Task: estimate the r2SCAN result for Ni_i migration in TaC (space group Fm-3m, No. 225) (remark: not checked against measurements).
Answer: migration energy for three-dimensional diffusion 2.55 eV and solution energy at the highest saddle point, relative to bulk Ni 7.12 eV